Cs₃HBr₂ in #187 was studied in HSE03, where its theoretical minimum vertical band gap equals 3.741 eV.
AuNiSn₂ in #146 was studied in PET-OMat-S (machine-learned potential) (remark: without LO-TO splitting), where its highest optical phonon frequency at Γ equals 225 cm⁻¹.